Simulation summary

Compound, Symmetry, Method, "Highest zone-centre vibrational wavenumber from HSE06, excluding the LO shift [cm⁻¹]", IR intensity of the strongest mode (HSE06) [km/mol per formula unit], Volume-normalised total infrared band strength at the HSE06 level [km/mol per Å³], Fraction of the total IR intensity in the strongest line (HSE06) [%]
cubic HfCa₆S₈, Fm3̄m, HSE06 hybrid DFT, 312, 3284, 18.32, 50